Computed values

## tetragonal Pd<sub>5</sub>PbP [P4/mmm, tetragonal]
DFT (r2SCAN) results
D(E<sub>F</sub>) with spin-orbit interaction: 0.39 per eV per atom